DFT results

DFT (PBEsol) predicts that CuAu-I GaAlAs2 has an incompressibility of 71 GPa. DFT (PBEsol) gives TiW2 [P-3m1] a basal-plane ρλ of 6.422 10⁻¹⁶ Ω m² and a product of resistivity and electron mean free path along the c direction of 7.205 10⁻¹⁶ Ω m².